Cs2K2ZnSb2 [R-3m, rhombohedral] by r2SCAN+rVV10 shifted to the HSE06 gap => calculated absorption edge offset above Eg 0.63 eV, E_onset (direct absorption, α = 10/μm) 2.30 eV, direct-transition absorption coefficient α(589 nm) 1.4 per μm, ideal PCE at 0.5 μm absorber thickness (direct transitions only) 15.4 %
C3H7NNiO7 [P212121] by r2SCAN+U+rVV10 => average QTAIM atomic volume of N 12.1 Å3, average QTAIM atomic volume of H 3.8 Å3, average QTAIM atomic volume of Ni 8.8 Å3, average QTAIM atomic volume of C 6.3 Å3, average QTAIM atomic volume of O 15.1 Å3
Hf2Cr3Ir [P63/mmc, hexagonal] by r2SCAN meta-GGA => ħω_p (intraband, unscreened) 2.35 eV, lowest bulk plasmon energy 19.34 eV, solar-weighted absorptance of an optically thick sample 41 %, fraction of daylight transmitted by a 10-nm-thick film 17 %, absorptive part ε2 of the interband dielectric function averaged from 800 to 2500 nm 45
ordered CsI0.5Br0.5 [R-3m, rhombohedral] by HSE06 hybrid DFT => calculated Eg (direct) 5.00 eV, calculated Eg (with SOC) 4.68 eV, calculated SOC-corrected minimum direct gap 4.68 eV